Calculated properties

Compound & Space group & Functional & σ$_{abs}$/V for a small spherical nanoparticle in water at λ = 400–700 nm [μm²/μm³] & σ$_{abs}$/V for a small spherical nanoparticle in water at λ = 700–1350 nm [μm²/μm³] \\
\hline
Hf$_2$CuAl$_3$ & P6$_3$/mmc & r2SCAN & 13 & 5.1 \\
CaRh$_2$Bi$_2$ & P2$_1$/m & r2SCAN & 25 & 6.0 \\
Y$_3$AuGa$_3$ & C2/m & r2SCAN & 20 & 6.3 \\
YNi3 & R-3m & r2SCAN & 16 & 4.0 \\
MoGa$_5$ & P6$_3$22 & r2SCAN & 6.6 & 2.9 \\
La4IrTe2Se & P2/m & r2SCAN+rVV10 & 9.1 & 11 \\
Cu2InSn & Amm2 & r2SCAN & 10 & 2.4 \\
Zr$_2$As$_5$ & Cmcm & r2SCAN+rVV10 & 13 & 4.6 \\
Sc$_3$Cu$_4$Si$_4$ & Immm & r2SCAN & 12 & 4.9 \\
Sc$_4$BiSb$_2$Te & P2/m & r2SCAN+rVV10 & 12 & 6.2 \\
Ta$_5$Nb$_6$Pd & Immm & r2SCAN & 14 & 3.4 \\
LaScGa3 & Cmcm & r2SCAN & 15 & 5.6 \\